DFT results

Compound & System & Method & Shortest bond from adsorbate P to surface Ni [Å] \\
\hline
PH3 on clean NiAl(110) & coverage 1.08 per nm², intact & vdW-DF2 & 2.25 \\